Formula & Symmetry & Functional & Result \\
\hline
TbScGe & I4/mmm & r2SCAN & volumetric mass density 6.57 g/cm3; decomposition energy ΔEd (compound minus competing phases) -30 meV/atom; DOS(EF) 0.54 per eV per atom \\
V3W5 & P4/mmm & r2SCAN & volumetric mass density 15.03 g/cm3; decomposition energy ΔEd (compound minus competing phases) 2 meV/atom; E_coh per atom 6.82 eV/atom; DOS(EF) 0.47 per eV per atom \\
La5CuBi3 & P63/mcm & r2SCAN & volumetric mass density 8.07 g/cm3; E_coh per atom 4.27 eV/atom; DOS(EF) 0.77 per eV per atom \\
Ag2MnV2O7 & P-421m & r2SCAN+U & volumetric mass density 4.41 g/cm3; decomposition energy ΔEd (compound minus competing phases) 83 meV/atom \\
Ga5SnSb3Te & P1 & r2SCAN+rVV10 & volumetric mass density 5.53 g/cm3; decomposition energy ΔEd (compound minus competing phases) 20 meV/atom; E_coh per atom 3.14 eV/atom \\
Bi2MnS4 & C2/m & r2SCAN+rVV10 & volumetric mass density 6.11 g/cm3; decomposition energy ΔEd (compound minus competing phases) -1 meV/atom; E_coh per atom 3.62 eV/atom \\
Sc2GeTe4 & C2/m & r2SCAN+rVV10 & volumetric mass density 5.45 g/cm3; decomposition energy ΔEd (compound minus competing phases) 47 meV/atom; E_coh per atom 4.22 eV/atom \\
CuSb & P63/mmc & r2SCAN+rVV10 & volumetric mass density 8.10 g/cm3; decomposition energy ΔEd (compound minus competing phases) 31 meV/atom; E_coh per atom 3.43 eV/atom; DOS(EF) 0.44 per eV per atom \\
Sc3PS2 & Immm & r2SCAN & volumetric mass density 3.52 g/cm3; decomposition energy ΔEd (compound minus competing phases) -5 meV/atom; E_coh per atom 5.59 eV/atom; DOS(EF) 0.42 per eV per atom \\
Mg3Te2Se & Cmc21 & r2SCAN+rVV10 & volumetric mass density 3.67 g/cm3; decomposition energy ΔEd (compound minus competing phases) 12 meV/atom; E_coh per atom 3.35 eV/atom \\
La4N3H & Cmmm & r2SCAN & volumetric mass density 6.77 g/cm3; decomposition energy ΔEd (compound minus competing phases) 23 meV/atom; E_coh per atom 5.35 eV/atom; DOS(EF) 0.40 per eV per atom \\
MgSiAsP & Cc & r2SCAN+rVV10 & volumetric mass density 3.00 g/cm3; decomposition energy ΔEd (compound minus competing phases) 2 meV/atom; E_coh per atom 3.77 eV/atom \\